Computed values

crystal & space group & theory & result & measured \\
\hline
LiBS2 & Pna21 & r²SCAN & calculated density 2.28 g/cm^3; energy relative to competing phases 24 meV atom⁻¹; cohesive energy (E_coh) 4.32 eV per atom & - \\
LuNi5 & P6/mmm & r²SCAN & calculated density 10.04 g/cm^3; energy relative to competing phases -15 meV atom⁻¹; cohesive energy (E_coh) 4.90 eV per atom; density of states at the Fermi level 0.72 per eV per atom & - \\
half-Heusler FeSbTa & F-43m & r²SCAN & calculated density 11.51 g/cm^3; energy relative to competing phases -55 meV atom⁻¹; cohesive energy (E_coh) 5.24 eV per atom & - \\
Cs2GeSe3 & C2/m & r²SCAN & calculated density 4.11 g/cm^3; energy relative to competing phases -32 meV atom⁻¹; cohesive energy (E_coh) 3.21 eV per atom & Cs2GeSe3 (monoclinic): density 4.248 g/cm³ (calculated from X-ray cell) \\
O8Tl3W2 & R-3m & r²SCAN & calculated density 8.06 g/cm^3; energy relative to competing phases 95 meV atom⁻¹; cohesive energy (E_coh) 5.18 eV per atom & - \\
NbSn2 & I4/mcm & r²SCAN & calculated density 8.14 g/cm^3; energy relative to competing phases 40 meV atom⁻¹; cohesive energy (E_coh) 4.39 eV per atom; density of states at the Fermi level 0.63 per eV per atom & NbSn2 (Fddd): density 8.08 g/cm³ \\
CaGe3Rh & Pm-3n & r²SCAN & calculated density 6.54 g/cm^3; cohesive energy (E_coh) 4.40 eV per atom; density of states at the Fermi level 0.285 per eV per atom & - \\
Hf3O8Ti & I-42m & r²SCAN & calculated density 9.04 g/cm^3; energy relative to competing phases 35 meV atom⁻¹; cohesive energy (E_coh) 7.52 eV per atom & - \\
Al7K2P9Zn2 & Imm2 & r²SCAN+rVV10 & calculated density 2.61 g/cm^3; energy relative to competing phases 48 meV atom⁻¹; cohesive energy (E_coh) 3.82 eV per atom & - \\
Ta7B2C6 & P63/mmc & r²SCAN & calculated density 14.07 g/cm^3; energy relative to competing phases 16 meV atom⁻¹; cohesive energy (E_coh) 8.27 eV per atom; density of states at the Fermi level 0.31 per eV per atom & - \\
CaLi2Mo6Se8 & P-1 & r²SCAN & calculated density 6.21 g/cm^3; energy relative to competing phases 43 meV atom⁻¹; cohesive energy (E_coh) 4.39 eV per atom & - \\
C2TiV2 & R-3m & LDA & calculated density 5.71 g/cm^3; energy relative to competing phases 20 meV atom⁻¹; density of states at the Fermi level 0.33 per eV per atom & - \\